DFT results

- monoclinic ordered TiW0.5Mo0.5C2 (P2/m): LAK (remark: doubtful: it includes the strain energy of another functional's geometry) formation energy -0.5 eV per atom